First-principles data

We ran SCAN on Cd9Se3Te5S (P3, #143) (far pair) (remark: doubtful: it includes the strain energy of another functional's geometry) and found that its defect pairing energy (negative when pairing is favourable) is -0.009 eV.
When Zn2Pt2Ti(110) (C2/m, #12) (9.8 Å film) is calculated with DFT (PBEsol), the surface formation energy is 2.19 J/m2.
We ran DFT (r2SCAN) on a S atom occupying a P lattice site (site 2 of 4) in a sheet of SiP2 (silicon diphosphide) (1 in 32) (remark: doubtful) and found that its electron work function is 4.23 eV.
When a Fe atom occupying a Zn lattice site in zinc silicate-II (1 in 12) is calculated with r²SCAN+rVV10, the total magnetization of the cell is 4 μB and the largest local magnetic moment (spin contribution) is 3.419 μB.
When Al4Co3Mn(110) (P4/mmm, #123) (4.0 Å film) is calculated with hybrid DFT (HSE06), the calculated band gap is 0.00 eV.
When a thin film exposing the (110) face of InPtY2 (about 10 Å thick (on the ordered crystal's own axes), with Al for the outermost In) is calculated with DFT (r2SCAN), the electron work function is 3.29 eV.
We ran hybrid DFT (HSE06) on V4SO7 (Imm2, #44) (middle pair) (remark: doubtful: it includes the strain energy of another functional's geometry) and found that its defect pairing energy (negative when pairing is favourable) is -2.487 eV.
When Ni4Ti7Sc (Cm, #8) (far pair) is calculated with PET-OMAD-S (machine-learned potential), the defect pairing energy (negative when pairing is favourable) is -0.427 eV.
We ran MVS on In2PtBa(110) (Cmcm, #63) (8.4 Å film) and found that its density of states N(E) averaged over approximately E_F ± 0.2 eV is 0.495 states/eV per atom.
When Al5Ga4Zn(110) (P2/m, #10) (6.1 Å film) is calculated with HSEsol (remark: doubtful: it includes the strain energy of another functional's geometry), the surface formation energy is 0.84 J/m2.
When an In atom occupying a Sn lattice site in SnSi2As4 (P-42m, #111) (1 in 4) is calculated with DFT (r2SCAN), the a-axis lattice constant is 5.348 angstrom, the c-axis lattice parameter is 5.837 angstrom, the avg. dopant–NN distance (4 neighbors) is 2.638 angstrom and the ΔV_atom/V_atom is -0.060 %.
We ran r²SCAN+D3(BJ) on a neutral S monovacancy in V2S (P4/nmm, #129) (24-atom cell, V-rich) and found that its E_form is 0.82 eV.